crystal; case; theory; P 3p share of the orbital emptied by vertical ionization [%]; P 3s share of the orbital emptied by vertical ionization [%]; O 2p share of the orbital emptied by vertical ionization [%]; H 1s share of the orbital emptied by vertical ionization [%]; C 2p share of the orbital emptied by vertical ionization [%]; root-mean-square radius of the orbital emptied by vertical ionization [Å]
gaseous PMe2(OiPr); name: isopropoxydimethylphosphine; ωB97M-V//ωB97X-D3(BJ); 54; 14; 13; 8; 8; 1.7